First-principles data

Pm-3m FeCo(110) on Pm-3m HfRu(110) was studied in r2SCAN+rVV10, where its work of separation W_sep equals 4.50 J/m², its closest atomic contact across the interface equals 2.57 Å and its Φ(FeCo) − Φ(HfRu) equals 0.574 eV. CuTl/HfO2 was studied in r2SCAN (remark: a learned potential made the glass), where its work function of the separated electrode equals 3.58 eV and its work of separation with slabs frozen at the interface geometry equals 0.312 J/m². a CaSn0.75Ge0.25O3/Ca0.5Pb0.5Sn0.75Ge0.25O3 heterostructure, pseudomorphic on SrTiO3(001) was studied in a dielectric-dependent hybrid with spin–orbit coupling (remark: this method failed a lab check: barrier for electrons), where its barrier height for electrons going from CaSn0.75Ge0.25O3 to Ca0.5Pb0.5Sn0.75Ge0.25O3 equals -0.296 eV. Within r2SCAN, Hf4N3 (space group R3m) is found to have a magnetic moment per atom of 0.10 μB/atom. the I4_1/amd BaCu2O2(001)/Pm-3m BaSnO3(100) interface was studied in r2SCAN+rVV10 with HSE06 band edges, where its barrier height for holes going from BaCu2O2 to BaSnO3 equals 1.70 eV and its barrier height for electrons going from BaSnO3 to BaCu2O2 equals 1.70 eV. Within r2SCAN, AlCd/SiO2 (remark: a learned potential made the glass) is found to have an effective work function of the metal on the dielectric of 3.99 eV, a work function of the separated electrode of 4.06 eV and a work of separation with slabs frozen at the interface geometry of 0.461 J/m². Ti8Sr7BaO24 (space group Pm-3m) (partner: Ag(001), face: (1 0 0)) was studied in r2SCAN, where its r2SCAN work of adhesion to Ag(001) equals 0.67 J/m². Within r2SCAN+rVV10, Imm2 SrSi6N8(010) covered by Pbcn Mo2C(010) (remark: this method failed a lab check: work of separation) is found to have a work of separation W_sep of 2.86 J/m². Within r2SCAN, InGaP2(001) covered by Er3Si5 is found to have an interfacial energy γ of -0.158 J/m². F-43m InP(110) on R-3c NdAlO3(11-20) was studied in r2SCAN+rVV10, where its work of separation W_sep equals 0.912 J/m², its closest atomic contact across the interface equals 2.16 Å and its interfacial dipole equals 0.507 eV. Within r2SCAN+rVV10 with HSE06 band edges, WS2/PtSeS bilayer is found to have a barrier height for electrons going from PtSeS to WS2 of 0.760 eV. Within r2SCAN+rVV10 with HSE06 band edges, a Fm-3m Al(100) contact to Ia-3 Gd2O3(110), lattice match 2 (remark: this method failed a lab check: a barrier's change between two metals on one substrate; 4f levels left out) is found to have a φBn of 1.23 eV and a φBp of 4.16 eV.